Q: What does RPBE on r2SCAN geometries give for vacancy-mediated Sc diffusion in AlOs (Pm-3m) (on Al's site, paired with a vacancy of Al, rich limits set by the pure elements or spontaneous vacancies, ignoring other compounds) (remark: the same calculation in r2SCAN missed its lab check; an upper bound; diffusion in real samples may be far faster)?
A: The activation energy of diffusion with equilibrium vacancies (Os-rich) is 5.59 eV and the activation energy of diffusion with equilibrium vacancies (Al-rich) is 6.32 eV.

Task: estimate the HSE06 on r2SCAN geometries result for an O atom (bonded to 1 Ga and 3 Zn; 3.39 Å from the defect) at an O vacancy holding one H (charge +1; as H on metal; the missing O was bonded to 4 Zn; nearest metals Zn at 2.0 Å, Zn at 2.0 Å, Zn at 2.9 Å, Zn at 2.9 Å and Zn at 3.3 Å) in In-Ga-Zn oxide (amorphous, 1:3:6 metal atomic ratio) (remark: such values missed their lab check; a learned potential made the glass).
Answer: quadrupole coupling C_Q of ¹⁷O 3.19 MHz

Q: What does LDA on r2SCAN+rVV10 geometries give for a shorted capacitor of polar (Pca21) Hf0.5Zr0.5O2 (111) between Ir(111) electrodes (6 cation planes thick, ordered alloy, fcc Ir strained to fit the film, abrupt single-domain model, polarization counted from cubic fluorite, with 1/2 O removed and 1/2 N added for each outermost cation at its top interface, polarized toward the top interface) (remark: not checked against measurements)?
A: The out-of-plane electric field in the film (negative if it opposes the polarization) is -2.0 MV/cm.

Q: What does PBEsol at r2SCAN's lattice give for C on O's site next to Si on Hf's site in HfO2 (Pca21) (charge -2, at a 4-fold site of O, C1 symmetry, local vibrational mode: the highest of 2, mainly a stretch of Si-C) (remark: its lab check passed, but had no case like this)?
A: The harmonic wavenumber is 834 cm-1.

Task: estimate the LAK on r2SCAN geometries result for an O atom (bonded to 2 In and 1 Ga; 3.96 Å from the defect) at an O vacancy (charge +2; the missing O was bonded to 2 In and 1 Ga; nearest metals In at 1.6 Å, Ga at 2.6 Å, In at 2.6 Å, Ga at 3.1 Å and Ga at 3.6 Å) in amorphous In-Ga oxide (In:Ga = 1:2) (remark: such values missed their lab check; a learned potential made the glass; includes a lasting rearrangement of the glass).
Answer: quadrupole coupling C_Q of ¹⁷O 4.02 MHz

Q: What does r2SCAN+rVV10 give for rutile-structured TiO2 with Ti-site co-substitution of 1 Sc and 1 V per 16-f.u. supercell (lowest arrangement found, stress-free, space group Cm) (remark: not checked against measurements)?
A: The share of O in the valence band edge is 0.97, the share of V in the conduction band edge is 0.63, the share of Ti in the conduction band edge is 0.21 and the share of O in the conduction band edge is 0.15.

Task: estimate the CCSD(T)//ωB97X-D3(BJ) result for gaseous TeF6 (name: tellurium hexafluoride) (remark: not checked against measurements).
Answer: adiabatic ionization energy 14.70 eV, vertical electron affinity 1.22 eV and anion vertical detachment energy 3.78 eV

Q: What does r2SCAN+rVV10 give for a gain peak (mostly the antisymmetric C-H stretch of CH3 bonded to N) in the infrared difference spectrum (after less before, reacting groups only, field normal to the surface, 20 cm-1 line width) of the step O-SiMe3* + ZrCp(NMe2)3 → O-Zr(C5H5)(NMe2)2* + SiMe3(NMe2) (earlier: SiMe3(NMe2) binds at O-H and loses NMe2 as HNMe2) on α-cristobalite SiO2(101) with 4.9 single silanols per nm² (1.6 nm² cell) (remark: such values missed their lab check in r2SCAN+rVV10; the product may have lower forms)?
A: The harmonic wavenumber is 2991 cm-1.